First-principles data

crystal	symmetry	system	method	remark	result
rutile O₂Sn	P4₂/mnm	N–Nb defect pair (N_O–Nb_Sn)	r2SCAN	N_O–Nb_Sn(+6) may not be converged; the host may rearrange around N_O–Nb_Sn(+6); N_O(+5) can rearrange into a lower defect; N_O(+5) may not be converged; the host may rearrange around N_O(+5)	binding energy (positive if they attract) (N_O(+5) + Nb_Sn(+1) → N_O–Nb_Sn(+6)) -0.36 eV
spinel Er₂MgSe₄	-	Tm replacing Er (Tm_Er), in the growth that favours it most	r2SCAN+rVV10 with HSE06 band edges	-	formation energy with Fermi level in mid gap 0.00 eV